First-principles data

Al2SbP [P-4m2]
functional: r2SCAN+rVV10
mean on site force constant (Al): 152 N/m
mean on site force constant (Sb): 172 N/m
mean on site force constant (P): 163 N/m